| formula | symmetry | case | functional | remark | substitution energy [eV] |
|---|---|---|---|---|---|
| tetragonal Hf5Te4 | I4/m, no. 87 | Re_{Hf} center (12-fold site), 1 out of 15 | r2SCAN | - | 0.95 |
| monoclinic ordered Sn0.8Ge0.2S0.8Se0.2 | Cm, no. 8 | Al_{Sn} center (site 1 of 4), 1 out of 12 | r2SCAN | doubtful: it includes the strain energy of another functional's geometry | -0.22 |
| orthorhombic Ti3Ta2NbRu6 | Fmm2, no. 42 | Ti-site vanadium (site 3 of 3), 1 out of 6 | HSE06 | doubtful: it includes the strain energy of another functional's geometry | 0.66 |
| β-InSe | P63/mmc, no. 194 | Te_{Se} center, 1 out of 16 | vdW-DF2 | doubtful: it includes the strain energy of another functional's geometry | 0.41 |
| monoclinic Rb2CaThSe4 | P2/m, no. 10 | La_{Th} center, 1 out of 4 | PBEsol | - | 1.18 |
| monoclinic Ag2ZnSiO4 | Pc, no. 7 | Hg_{Zn} center, 1 out of 4 | SevenNet-l3i5 (machine-learned potential) | - | 2.72 |
| rhombohedral V7Ni6 | R-3m, no. 166 | Nb_{V} center (6-fold site), 1 out of 28 | MACE-MPA-0 (machine-learned potential) | - | 0.29 |
| Ga4PAs2Sb | Pm | Si substituting for As (site 1 of 2), 1 in 8 | r2SCAN | doubtful | 1.28 |
| RbK2Cu3As2 | R-3m | Sn substituting for As, 1 in 8 | optB88-vdW | doubtful: it includes the strain energy of another functional's geometry | 1.80 |
| tetragonal YZrGe | I4/mmm, no. 139 | As_{Ge} center, 1 out of 10 | GAM | doubtful: it includes the strain energy of another functional's geometry | -0.53 |
| MoPt2Si3 | Pmc21 | In substituting for Si (next to 1 Mo, 5 Pt and 2 Si), 1 in 12 | rev-vdW-DF2 | doubtful: it includes the strain energy of another functional's geometry | 1.13 |
| rhombohedral CoTl2GeO6 | R3, no. 146 | In_{Ge} center, 1 out of 4 | PBEsol | - | 0.70 |
| tetragonal CaRuRhC2 | I-4m2, no. 119 | Mn_{Ru} center, 1 out of 5 | TPSS | doubtful: it includes the strain energy of another functional's geometry | -0.43 |
| L10 CoPt | P4/mmm | Au substituting for Co, 1 in 16 | N12 | doubtful: it includes the strain energy of another functional's geometry | 0.79 |
| monoclinic ordered In0.375Ga0.25Al0.375P | Cm, no. 8 | Tl_{In} center (site 2 of 3), 1 out of 6 | HSE06 | doubtful: it includes the strain energy of another functional's geometry | 1.06 |
| tetragonal AgCu2GaS4 | I-42m, no. 121 | Sn_{Ga} center, 1 out of 4 | PET-MAD-S 1.6 (machine-learned potential) | - | 0.52 |